DFT results

r²SCAN+rVV10 run on CO2/TiN(100), clean surface, undissociated, 0.86 molecules/nm² finished: shortest bond from adsorbate O to surface Ti = 2.20 Å, shortest bond from adsorbate C to surface N = 1.40 Å, largest change in C-O bond length on adsorption = 0.114 Å
rev-vdW-DF2 run on acetylacetone (enol) adsorbed on bare C54-TiSi2(001), undissociated, 0.64 molecules/nm² (remark: the thin slab distorts; the surface is metastable, as it has a lower form) finished: shortest bond from adsorbate O to surface Ti = 1.87 Å